Computed values

Calculations on NbBi (space group Pmma) with r2SCAN+rVV10 yield a states at Fermi level with spin-orbit coupling of 0.59 per eV per atom. With r2SCAN with HSE06 band edges, we obtain for Zr at the Y position in SrYF5 (space group C2/c) a unpaired electrons (charge +1) of 0.00, a unpaired electrons (charge 0) of 1 and a unpaired electrons (charge -1) of 0.00.